Computed values

At the r²SCAN level, Ga substituting for Ge in NbNiGe (I4/mmm) (1 in 10) shows a density of states within about 0.4 eV of the Fermi energy of 0.623 states/eV per atom.
According to r²SCAN, FrTlCl3 (110) (Fm-3m) (15.6 Å thick film) has an EA of 4.83 eV.
At the GGA-PBEsol level, ordered In0.25Al0.75P0.5As0.5 (11-20) (R3m) (8.0 Å thick film) shows an ionization potential (IP) of 5.47 eV.
According to HSEsol, a neutral oxygen monovacancy (site 4 of 5) in Na2UTe2O10 (C2/m) (30-atom supercell) has a calculated widest band gap in the vicinity of the Fermi level of 2.986 eV and a calculated energy separation between the highest filled and lowest empty states of 2.986 eV.
At the PBEsol+D3(BJ) level, Cs2AgCl7 (I4/mmm) shows a CBM effective mass of 0.65 m₀.
According to r²SCAN, La8PtAu2 (110) (C2/m) (15.0 Å thick film) has a calculated band-gap energy of 0.00 eV.
At the vdW-DF2 level, a neutral scandium monovacancy in Ba2ScPbO6 (Fm-3m) (40-atom supercell) (remark: doubtful: the average over energy may be far from the value at the Fermi level itself, and can even change the other way) shows a density of states within about 0.4 eV of the Fermi energy of 0.896 states/eV per atom.
According to SG4, Ge2Si (100) (C2) (H-passivated thin film, t = 8.3 Å) has an EA of 3.36 eV.
At the HSE06 level, Ni5Ga2Sb (I4/mmm) shows a calculated band-gap energy of 0.00 eV.
At the PET-OMat-S+D3(BJ) (machine-learned potential) level, Hg3SSe2 (100) (Cmc21) (19.2 Å thick film) shows a surface energy of 0.28 J/m2.
At the PET-OMat-S (machine-learned potential) level, Ti5MoC6 (010) (C2/m) (13.7 Å thick film) shows a surface energy of 3.17 J/m2.
At the r²SCAN level, SnZnO2 (010) (Pm) (8.5 Å thick film) shows a surface energy of 0.69 J/m2.
At the GGA-PBEsol level, IrNiCu2 (110) (P4mm) (5.5 Å thick film) shows a density of states within about 0.2 eV of the Fermi energy of 1.295 states/eV per atom.
According to PBE0, Nb2Co2GaSb (I-42d) has a calculated widest band gap in the vicinity of the Fermi level of 1.931 eV and a calculated energy separation between the highest filled and lowest empty states of 1.931 eV.
At the LDA level, the (001) surface of orthorhombic NiGe (Pnma) (8.6 Å film) shows a density of states within about 0.2 eV of the Fermi energy of 0.485 states/eV per atom.
According to rev-vdW-DF2, Bi2Te2O (C2/m) has an isotropic shear modulus μ (Hill approximation) of 15.71 GPa, a Young's modulus (Voigt–Reuss–Hill average) of 40.97 GPa and a Poisson's ratio (Voigt–Reuss–Hill average) of 0.304.